First-principles data

Crystal & Space group & Theory & Result \\
\hline
Y2Ag2Cd & I4/mmm & DFT-PBE & degree of current spin polarization (negative when minority-spin dominated) 0.0 % \\
tetragonal SrSnP & P4/nmm & r2SCAN+rVV10 & degree of current spin polarization (negative when minority-spin dominated) 0.0 %; root-mean-square band velocity at E$_{F}$ 8.17 10⁵ m/s; lowest Drude plasma frequency in any crystal direction 1.85 eV; product of bulk resistivity and electron mean free path 26.4 10⁻¹⁶ Ω m²; ρ$_{0λ}$ along the optimal transport axis 19.8 10⁻¹⁶ Ω m²; ρλ along the worst axis 79.9 10⁻¹⁶ Ω m² \\
tetragonal CaRh$_{2}$P$_{2}$ & I4/mmm & DFT-r2SCAN & degree of current spin polarization (negative when minority-spin dominated) 0.0 % \\
Ca2Cu2Br & P63/mmc & r2SCAN+rVV10 & degree of current spin polarization (negative when minority-spin dominated) 0.0 %; root-mean-square band velocity at E$_{F}$ 6.20 10⁵ m/s; lowest Drude plasma frequency in any crystal direction 0.84 eV; product of bulk resistivity and electron mean free path 19.4 10⁻¹⁶ Ω m²; ρ$_{0λ}$ along the optimal transport axis 13.2 10⁻¹⁶ Ω m²; ρλ along the worst axis 322.7 10⁻¹⁶ Ω m² \\
A15 Ti$_{3}$Ir & - & DFT-r2SCAN & degree of current spin polarization (negative when minority-spin dominated) 9 %; lowest Drude plasma frequency in any crystal direction 3.23 eV; largest principal plasma frequency 3.23 eV; product of bulk resistivity and electron mean free path 13.0 10⁻¹⁶ Ω m²; ρ$_{0λ}$ along the optimal transport axis 13.0 10⁻¹⁶ Ω m²; ρλ along the worst axis 13.0 10⁻¹⁶ Ω m² \\
monoclinic Lu$_{3}$Sc$_{3}$Ru$_{2}$ & C2 & DFT-r2SCAN & degree of current spin polarization (negative when minority-spin dominated) -16 %; lowest Drude plasma frequency in any crystal direction 1.43 eV; largest principal plasma frequency 1.99 eV; product of bulk resistivity and electron mean free path 35.5 10⁻¹⁶ Ω m²; ρ$_{0λ}$ along the optimal transport axis 26.1 10⁻¹⁶ Ω m²; ρλ along the worst axis 44.6 10⁻¹⁶ Ω m² \\
L12 Pd$_{3}$Sn & Pm$\bar{3}$m & DFT-r2SCAN & degree of current spin polarization (negative when minority-spin dominated) 0.0 %; lowest Drude plasma frequency in any crystal direction 2.21 eV; largest principal plasma frequency 2.21 eV; product of bulk resistivity and electron mean free path 45.9 10⁻¹⁶ Ω m²; ρ$_{0λ}$ along the optimal transport axis 45.9 10⁻¹⁶ Ω m²; ρλ along the worst axis 45.9 10⁻¹⁶ Ω m² \\
cubic YRuGa$_{3}$ & Pm$\bar{3}$m & DFT-r2SCAN & degree of current spin polarization (negative when minority-spin dominated) 0.0 %; lowest Drude plasma frequency in any crystal direction 3.45 eV; largest principal plasma frequency 3.45 eV; product of bulk resistivity and electron mean free path 21.4 10⁻¹⁶ Ω m²; ρ$_{0λ}$ along the optimal transport axis 21.4 10⁻¹⁶ Ω m²; ρλ along the worst axis 21.4 10⁻¹⁶ Ω m² \\
rhombohedral RbPb$_{4}$Bi$_{3}$ & R$\bar{3}$m & DFT-r2SCAN & degree of current spin polarization (negative when minority-spin dominated) 0.0 %; lowest Drude plasma frequency in any crystal direction 0.98 eV; largest principal plasma frequency 4.16 eV; product of bulk resistivity and electron mean free path 26.7 10⁻¹⁶ Ω m²; ρ$_{0λ}$ along the optimal transport axis 18.8 10⁻¹⁶ Ω m²; ρλ along the worst axis 164.7 10⁻¹⁶ Ω m² \\
hexagonal PrPtAs & P6$_{3}$/mmc & r2SCAN+rVV10 & degree of current spin polarization (negative when minority-spin dominated) 0.0 %; root-mean-square band velocity at E$_{F}$ 4.14 10⁵ m/s; lowest Drude plasma frequency in any crystal direction 2.10 eV; product of bulk resistivity and electron mean free path 39.8 10⁻¹⁶ Ω m²; ρ$_{0λ}$ along the optimal transport axis 38.0 10⁻¹⁶ Ω m²; ρλ along the worst axis 40.8 10⁻¹⁶ Ω m² \\
trigonal Nb$_{5}$B$_{8}$S$_{2}$ & P$\bar{3}$m1 & r2SCAN+rVV10 & degree of current spin polarization (negative when minority-spin dominated) 0.0 %; root-mean-square band velocity at E$_{F}$ 5.57 10⁵ m/s; lowest Drude plasma frequency in any crystal direction 0.76 eV; product of bulk resistivity and electron mean free path 18.0 10⁻¹⁶ Ω m²; ρ$_{0λ}$ along the optimal transport axis 12.3 10⁻¹⁶ Ω m²; ρλ along the worst axis 270.4 10⁻¹⁶ Ω m² \\
trigonal Sc$_{3}$ZrIn$_{2}$N$_{2}$ & P3m1 & DFT-r2SCAN & degree of current spin polarization (negative when minority-spin dominated) 0.0 %; lowest Drude plasma frequency in any crystal direction 1.23 eV; largest principal plasma frequency 4.64 eV; product of bulk resistivity and electron mean free path 16.6 10⁻¹⁶ Ω m²; ρ$_{0λ}$ along the optimal transport axis 11.5 10⁻¹⁶ Ω m²; ρλ along the worst axis 129.0 10⁻¹⁶ Ω m² \\
hexagonal Hf$_{2}$V$_{2}$AlC$_{2}$N & P6$_{3}$/mmc & DFT-r2SCAN & degree of current spin polarization (negative when minority-spin dominated) 0.0 %; lowest Drude plasma frequency in any crystal direction 1.13 eV; largest principal plasma frequency 1.36 eV; product of bulk resistivity and electron mean free path 56.0 10⁻¹⁶ Ω m²; ρ$_{0λ}$ along the optimal transport axis 49.9 10⁻¹⁶ Ω m²; ρλ along the worst axis 74.4 10⁻¹⁶ Ω m² \\
tetragonal WReTe$_{2}$ & P$\bar{4}$m2 & r2SCAN+rVV10 & degree of current spin polarization (negative when minority-spin dominated) -4 %; root-mean-square band velocity at E$_{F}$ 4.06 10⁵ m/s; lowest Drude plasma frequency in any crystal direction 0.74 eV; product of bulk resistivity and electron mean free path 23.1 10⁻¹⁶ Ω m²; ρ$_{0λ}$ along the optimal transport axis 15.9 10⁻¹⁶ Ω m²; ρλ along the worst axis 257.1 10⁻¹⁶ Ω m² \\
orthorhombic Cs$_{2}$Au$_{2}$Cl$_{5}$ & Cmmm & DFT-r2SCAN & degree of current spin polarization (negative when minority-spin dominated) 0.0 %; lowest Drude plasma frequency in any crystal direction 0.16 eV; largest r2SCAN plasma frequency ω$_{p}$ over all directions 3.52 eV; product of bulk resistivity and electron mean free path 112.1 10⁻¹⁶ Ω m²; ρ$_{0λ}$ along the optimal transport axis 38.9 10⁻¹⁶ Ω m²; root-mean-square band velocity at E$_{F}$ 9.81 10⁵ m/s \\
orthorhombic NaSr$_{2}$Ni$_{3}$N$_{3}$ & Pmmm & r2SCAN+rVV10 & degree of current spin polarization (negative when minority-spin dominated) 0.0 %; root-mean-square band velocity at E$_{F}$ 6.22 10⁵ m/s; lowest Drude plasma frequency in any crystal direction 1.01 eV; product of bulk resistivity and electron mean free path 13.3 10⁻¹⁶ Ω m²; ρ$_{0λ}$ along the optimal transport axis 4.6 10⁻¹⁶ Ω m²; ρλ along the worst axis 294.5 10⁻¹⁶ Ω m² \\